DD-r2SCAN predicts that a pair made of a B-on-Si substitution and a Si monovacancy in 4H-SiC (ground-state configuration in each charge state) (remark: the spin is unsure; the pair may not be bound; not checked against measurements) has a minimum principal component of the elastic dipole tensor, charge state -2, Fermi level at the valence band maximum (positive for expansion) of -9.8 eV, a median eigenvalue of P_ij for q = -2 and E_F = E_v (positive = lattice expansion) of -4.5 eV and a maximum eigenvalue of the elastic dipole tensor P_ij for q = -2 and E_F = E_VBM (positive = expansive) of -0.2 eV.
r²SCAN predicts that a pair made of a C-on-Al substitution and a La-on-Al substitution in α-Al₂O₃ (space group R-3c) (ground-state configuration in each charge state) (remark: not checked against measurements) has a minimum principal component of the elastic dipole tensor, charge state +1, Fermi level at the valence band maximum (positive for expansion) of 25.4 eV, a median eigenvalue of P_ij for q = +1 and E_F = E_v (positive = lattice expansion) of 31.3 eV and a maximum eigenvalue of the elastic dipole tensor P_ij for q = +1 and E_F = E_VBM (positive = expansive) of 39.5 eV.
DD-r2SCAN gives a pair made of a Si-on-Hf substitution and a W-on-Hf substitution in monoclinic HfO₂ (ground-state configuration in each charge state) (remark: the supercell may bias an open shell's anisotropy; not checked against measurements) a minimum principal component of the elastic dipole tensor, charge state +1, Fermi level at the valence band maximum (positive for expansion) of -22.6 eV, a median eigenvalue of P_ij for q = +1 and E_F = E_v (positive = lattice expansion) of -3.8 eV and a maximum eigenvalue of the elastic dipole tensor P_ij for q = +1 and E_F = E_VBM (positive = expansive) of -2.0 eV.